Simulation summary

| compound | case | theory | remark | core-level Ru 3d5/2 binding energy (from the Fermi level, calibrated to one measured line) [eV] | core-level Ru 3d5/2 binding-energy shift (relative to the substrate's own line) [eV] |
|---|---|---|---|---|---|
| bare (0001)-oriented ruthenium surface | surface Ru atom (bonded to 9 Ru, and to C of the adsorbate; level with the adsorbate-free surface's top heavy atom; one of 2 alike) beside reacted W(CO)6 (split into C5O5W (on Ru) and CO (on Ru)), surface coverage 0.99 nm⁻² | PBEsol ΔSCF on r2SCAN+rVV10 geometries | its lab check passed, but had no case like this; other products may be lower | 279.62 | -0.37 |